compound, space group, system, method, remark, result
Mg4Zn4S5Se3, P3m1, "P substituting for Se (site 3 of 3), 1 in 9", r2SCAN, -, net spin moment of the cell 1 μB; largest spin moment on one atom 0.429 μB
CuZn2WO6, P1, "neutral O vacancy (site 5 of 6), 30-atom cell", r2SCAN, -, net spin moment of the cell 1 μB; largest spin moment on one atom 0.594 μB
VAl2Cl8, "C2/c, no. 15", "neutral Al vacancy, 44-atom cell", BEEF-vdW, -, net spin moment of the cell 9 μB; largest spin moment on one atom 2.539 μB
Ga2Al5P7, R3m, "Se substituting for P (site 5 of 7), 1 in 21", LDA, doubtful, net spin moment of the cell 0.000 μB; largest spin moment on one atom 0.000 μB
Co2CuAl2, "R-3m, no. 166", "substitutional Ga impurity at the Co site, 1 in 14", r2SCAN, doubtful, net spin moment of the cell 19.72 μB
PtSe2Br2, -, "neutral Br vacancy in a sheet, 20-atom cell", PBEsol, -, net spin moment of the cell 1 μB; largest spin moment on one atom 0.327 μB
Ba3AlN3, "P63/m, no. 176", "neutral Al vacancy, 42-atom cell", r2SCAN, -, net spin moment of the cell 3 μB
B-type scandium(III) oxide, -, "substitutional Pb impurity at the Sc site (site 3 of 3), 1 in 12", PBEsol, doubtful, net spin moment of the cell 0.453 μB; largest spin moment on one atom 0.085 μB